{"compound": "AlPt2Ti", "system": "slab cut parallel to the (110) plane, approx. thickness 8 Å, Sn instead of the outermost Al", "method": "HSE12s", "N(E) within ~0.2 eV of EF [states/eV per atom]": 0.485}
{"compound": "Sn2GaLa6", "space_group": "No. 189", "method": "OFR2", "N(E) within ~0.2 eV of EF [states/eV per atom]": 1.082}
{"compound": "In4Rh3(0001) slab", "space_group": "No. 166", "system": "slab thickness = 7.2 Å", "method": "r2SCAN+SOC", "N(E) within ~0.2 eV of EF [states/eV per atom]": 0.555}
{"compound": "PdIrLa2(110) slab", "space_group": "No. 225", "system": "slab thickness = 5.0 Å", "method": "SOGGA", "N(E) within ~0.2 eV of EF [states/eV per atom]": 0.598}
{"compound": "TiSc4N5", "space_group": "No. 139", "method": "GGA-PBEsol", "N(E) within ~0.2 eV of EF [states/eV per atom]": 0.157, "Voigt–Reuss–Hill shear modulus [GPa]": 176.1, "VRH Young's modulus [GPa]": 419.6, "elastic stiffness coefficient c11 [GPa]": 458.5, "elastic stiffness coefficient c12 [GPa]": 114.1, "elastic stiffness coefficient c13 [GPa]": 107.7}
{"compound": "bct Sn(101) slab", "space_group": "No. 139", "system": "slab thickness = 10.3 Å", "method": "GGA-PBEsol", "remark": "doubtful", "N(E) within ~0.2 eV of EF [states/eV per atom]": 0.659}
{"compound": "In2Au5Sb2(11-20) slab", "space_group": "No. 164", "system": "slab thickness = 4.1 Å", "method": "r²SCAN", "N(E) within ~0.2 eV of EF [states/eV per atom]": 0.363}
{"compound": "ZnAg2Sc(110) slab", "space_group": "No. 99", "system": "slab thickness = 11.7 Å", "method": "LDA", "N(E) within ~0.2 eV of EF [states/eV per atom]": 0.624}
{"compound": "Ti3Al", "space_group": "I4/mmm", "system": "(100) surface, 7.9 Å film", "method": "r²SCAN", "N(E) within ~0.2 eV of EF [states/eV per atom]": 1.143}
{"compound": "Ga4Pt2RhBa(10-10) slab", "space_group": "No. 166", "system": "slab thickness = 6.1 Å", "method": "HSE", "N(E) within ~0.2 eV of EF [states/eV per atom]": 0.379}
{"compound": "Al3ZnPt4(100) slab", "space_group": "No. 139", "system": "slab thickness = 10.0 Å", "method": "r2SCAN+SOC", "remark": "doubtful", "N(E) within ~0.2 eV of EF [states/eV per atom]": 0.352}
{"compound": "GaZr2(10-10) slab", "space_group": "No. 194", "system": "slab thickness = 12.5 Å", "method": "LDA", "N(E) within ~0.2 eV of EF [states/eV per atom]": 1.213}
{"compound": "CuLa2Si(11-20) slab", "space_group": "No. 160", "system": "slab thickness = 4.2 Å", "method": "HISS", "N(E) within ~0.2 eV of EF [states/eV per atom]": 0.663}
{"compound": "SnTaS4", "space_group": "No. 11", "system": "ultrathin sheet, layer number N = 1", "method": "HSE06+D3(BJ)", "remark": "doubtful", "N(E) within ~0.2 eV of EF [states/eV per atom]": 0.169}
{"compound": "MoWTa2C4", "space_group": "No. 156", "method": "r2SCAN+SOC", "N(E) within ~0.2 eV of EF [states/eV per atom]": 0.413}
{"compound": "Pd7Cr3(010) slab", "space_group": "No. 12", "system": "slab thickness = 7.7 Å", "method": "r2SCAN+rVV10", "remark": "not the ground state", "N(E) within ~0.2 eV of EF [states/eV per atom]": 0.952, "degree of spin polarisation around EF [%]": 69.07, "largest on-site spin moment [μB]": 3.841}
{"compound": "Rh2YB2C(100) slab", "space_group": "No. 139", "system": "slab thickness = 3.7 Å", "method": "HSEsol", "N(E) within ~0.2 eV of EF [states/eV per atom]": 0.247}
{"compound": "Al4CuRu(100) slab", "space_group": "No. 125", "system": "slab thickness = 11.9 Å", "method": "r²SCAN", "remark": "doubtful", "N(E) within ~0.2 eV of EF [states/eV per atom]": 0.375}
{"compound": "Mo2WNb3", "space_group": "No. 8", "method": "HISS", "N(E) within ~0.2 eV of EF [states/eV per atom]": 0.535}
{"compound": "ZnAgAu2(11-20) slab", "space_group": "No. 166", "system": "slab thickness = 7.2 Å", "method": "HSE", "remark": "doubtful", "N(E) within ~0.2 eV of EF [states/eV per atom]": 0.260}
{"compound": "Zn2LaAs2", "system": "slab cut parallel to the (10-11) plane, thickness t ≈ 10 Å (ordered-cell indices), Mg substitution at the outermost Zn sites", "method": "HSEsol+SOC", "N(E) within ~0.2 eV of EF [states/eV per atom]": 0.359}
{"compound": "CoRuY2", "system": "slab cut parallel to the (110) plane, approx. thickness 7 Å, Cu instead of the outermost Co", "method": "GGA-PBEsol", "N(E) within ~0.2 eV of EF [states/eV per atom]": 0.785}
{"compound": "HfTe2", "space_group": "No. 166", "system": "ultrathin sheet, 2-layer slab", "method": "MS2", "N(E) within ~0.2 eV of EF [states/eV per atom]": 0.242}
{"compound": "ScIrCoIn", "space_group": "F-43m", "system": "(110) surface, 8.9 Å film", "method": "r2SCAN+rVV10", "N(E) within ~0.2 eV of EF [states/eV per atom]": 0.716}